Task: estimate the CCSD(T)//ωB97X-D3(BJ) result for the gas-phase dissociative electron attachment e⁻ + GaMe2(SiH3) → GaMe2⁻ + SiH3 (remark: not checked against measurements).
Answer: reaction threshold energy from thermochemistry at 0 K 1.93 eV